Compound, Space group, System, Method, Result
Gd8Hf8O27, P-4m2, -, HSE06, calculated band gap E_g 1.5 eV
orthorhombic InAlP₂ (indium aluminum phosphide), "Pmn2₁, no. 31", -, "HSE06 with spin-orbit coupling where it matters, averaged at 300 K, over all directions", average hole effective mass (HSE06) 0.46 m_e
rhombohedral Be₃₂NiTe₃₂ (beryllium nickel telluride), "R3m, no. 160", -, r²SCAN, bulk modulus B 59 GPa
trigonal CoNiAlSi₂ (cobalt nickel aluminum silicide), "P3m1, no. 156", -, r²SCAN, heat of formation -0.5 eV/atom
Hg2SiSe4, I-4, -, HSE06, calculated band gap E_g 1.6 eV
monoclinic Ba₈K₄SbAs₃O₄, "Pm, no. 6", -, HSE06, calculated band gap E_g 1.2 eV
hexagonal Ca-Pt-Al compound CaPt₃Al₂, "P6/mmm, no. 191", -, r²SCAN, heat of formation -1.1 eV/atom
Sr2Si3O8, P21/c, -, r²SCAN, self-trapped hole level depth 2.85 eV; self-trapping energy of the hole polaron 1.28 eV; STH level depth on oxygen 2.85 eV
orthorhombic CuPSe, "Pbcn, no. 60", -, r²SCAN, total magnetic moment per atom 0.0 μB/atom
monoclinic Ge₂TeSe₃, "C2, no. 5", -, r2SCAN+rVV10, bulk modulus B 21 GPa
cubic Nb-Ni-In-Ga compound NbNi₈InGa₆, "Pm-3m, no. 221", -, r2SCAN+rVV10, cell volume per atom 13 Å^3/atom
triclinic Hg₂AgCsSi₂Te₆, "P-1, no. 2", -, r2SCAN+rVV10, cell volume per atom 35 Å^3/atom
2H-NbLiS₂, -, "(11-20) face, against: TiO2", "HSE06, with the vacuum from r2SCAN+rVV10", ionisation energy calculated with HSE06 4.15 eV; HSE06 electron affinity 3.01 eV
rhombohedral ScNbC₂ (scandium niobium carbide), "R-3m, no. 166", -, r2SCAN+rVV10, heat of formation -0.8 eV/atom
trigonal Co₃Al₂Si (cobalt aluminum silicide), "P-3m1, no. 164", -, r²SCAN, heat of formation -0.5 eV/atom
rhombohedral KNi₂O₄ (potassium nickel oxide), "R-3m, no. 166", -, r2SCAN+U, total magnetic moment per atom 0.0 μB/atom